Calculated properties

## SbScSe2Te (R3m)
LDA results
hole mass (harmonic mean over directions): 0.500 m_e

## Bi2Sb2Se3Te3 (R3m), -3% biaxial strain in the (0001) plane
PBE+D4 results
remark: doubtful: the gap is so narrow that the bands may be inverted
hole mass (harmonic mean over directions): 0.130 m_e

## ZrHfGeSiO8 (I-4), -0.8% biaxial strain in the (001) plane
PBE results
hole mass (harmonic mean over directions): 1.540 m_e
energy relative to the unstrained cell: 1.942 meV/atom
mean in-plane stress, positive in tension: -3.707 GPa

## MoWSeSTe2 (P3m1)
GLLB-SC results
hole mass (harmonic mean over directions): 1.064 m_e